Computed values

At the r2SCAN+rVV10 level, Ba2BiZnS5 (space group Cmc21) shows a worst-axis resistivity scaling figure of merit ρ<sub>0</sub> × λ of 68.5 ×10⁻¹⁶ Ω m².